Computed values

According to PBE, La3V4O12 (Pmmm, #47) has a bulk modulus B of 187 GPa.
At the r²SCAN level, Hf2Mo3Re (P63/mmc, #194) shows a bulk modulus B of 222 GPa.
According to r²SCAN+rVV10, FeGa2S4 (I-4, #82) has a bulk modulus B of 50 GPa.
According to r²SCAN+rVV10, Co2SiSe3 (P21) has a bulk modulus B of 132 GPa.
At the r²SCAN level, ScGeTe (P4/nmm, #129) shows a bulk modulus B of 65 GPa.
According to r²SCAN, CsCl-type LuCd has a bulk modulus B of 69 GPa.
At the PBE level, EuRe4B4 (P42/n, #86) shows a bulk modulus B of 245 GPa.
At the PBE level, BaMgIn (Pnma, #62) shows a bulk modulus B of 25 GPa.
According to r²SCAN, LiIn5Se8 (P-42m, #111) has a bulk modulus B of 28 GPa.
According to r²SCAN, NaLiSiO3 (Cc, #9) has a bulk modulus B of 74 GPa.
At the r²SCAN level, Ni4CuZnSi2 (P4/mmm) shows a bulk modulus B of 208 GPa.
At the r²SCAN level, CaPdCd2 (Cmcm, #63) shows a bulk modulus B of 62 GPa.